First-principles data

Crystal, Space group, Case, Theory, Remark, Result
Al2Ti, Cmmm, "Cl on Al's site, the 2b Al site, with the a axis shorter than b", r2SCAN, not checked against measurements, "relative formation energy of Cl (most stable site = 0) under extreme Al-rich conditions, at which a native defect forms at no energy cost 1.74 eV; relative formation energy of Cl (most stable site = 0) under extreme Ti-rich conditions, at which a native defect forms at no energy cost 0.00 eV; ΔEf relative to the most stable Cl site (midpoint chemical potentials) 0.59 eV"
monoclinic HfO2, -, "C_O–C_O complex, charge +2, at a 3-fold site of O, C1 symmetry, local vibrational mode: the only one, mainly a stretch of C-C", HSE06 at r²SCAN's lattice, "its lab check passed, but had no case like this", harmonic wavenumber 1965 1/cm